DFT results

Compound & Symmetry & System & Functional & Remark & Result \\
\hline
Ag$_2$ZnPbS$_2$Te$_2$ & Fmm2 & - & r2SCAN+SOC & doubtful: it includes the strain energy of another functional's geometry & formation energy -0.27 eV per atom \\
NiGaO$_3$ & P6$_3$/mmc & (11$\bar{2}$0) in-plane biaxial strain of +0.5% & r²SCAN & - & lowest optical phonon at the zone centre (negative if imaginary) 64.58 cm⁻¹ \\
Tl$_3$VO$_4$ & Imm2 & ε = +1.5% along [100], all other strain components zero & GW (G0W0 from HSE06) & - & computed smallest direct gap 4.291 eV \\
HfSi$_2$GeO$_8$ & Cmmm & - & GGA-PBEsol & - & hole mass (harmonic mean over directions) 1.545 m_e; shear modulus (Hill average) 145.5 GPa; Young's modulus (Hill average) 366.9 GPa; Poisson's ratio (Hill average) 0.261; longitudinal speed of sound in a polycrystal 8.367 km/s \\